HSE06+MBD-FI run on SiSeS (P2_1/c, No. 14), scheme: MBD-FI, parts: layers finished: HSE06 exfoliation energy per unit area with many-body dispersion (MBD-FI) = 9.0 meV/Å^2